Calculated properties

polar o-Hf0.5Zr0.5O2 with 12.5% of the cations replaced by Sc and 3.12% of the O sites left vacant as compensation, (111) film at 0% biaxial strain, one quasi-random Hf14Zr14Sc4O62 cell, single domain, axis 1 the long one and 3 along the polarization as counted from fluorite by r2SCAN (remark: not checked against measurements) → piezoelectric tensor element e31 -0.13 C/m2, piezoelectric tensor element e32 -1.32 C/m2, piezoelectric tensor element e15 0.01 C/m2, piezoelectric tensor element e24 0.75 C/m2
polar orthorhombic (Pca21) ZrO2 with Mg on 3.12% of the cation sites and compensating vacancies on 1.56% of the O sites, (001) film at -2% biaxial strain, one quasi-random Zr31MgO63 cell, single domain, axis 1 the long one and 3 along the polarization as counted from fluorite by r2SCAN+rVV10 (remark: not checked against measurements) → piezoelectric tensor element e31 -0.56 C/m2, piezoelectric tensor element e32 -1.95 C/m2, piezoelectric tensor element e15 -0.03 C/m2, piezoelectric tensor element e24 0.86 C/m2
wurtzite AlN with 16.7% Ca and 16.7% Si on the cation sublattice, (0001) film at -3% biaxial strain, one quasi-random Al32Ca8Si8N48 cell, single domain by r2SCAN+rVV10 (remark: not checked against measurements) → piezoelectric tensor element e31 -0.80 C/m2, piezoelectric tensor element e15 -0.59 C/m2, thin-film piezoelectric stress constant e31,f (clamped) -0.95 C/m2
Ce-alloyed polar Pca2₁ Hf0.5Zr0.5O2 with Ce on 6.25% of cation sites, (001) film at -3% biaxial strain, one quasi-random Hf15Zr15Ce2O64 cell, single domain, axis 1 the long one and 3 along the polarization as counted from fluorite by LDA (remark: not checked against measurements) → piezoelectric tensor element e31 -0.41 C/m2, piezoelectric tensor element e32 -1.75 C/m2, piezoelectric tensor element e15 0.13 C/m2, piezoelectric tensor element e24 0.97 C/m2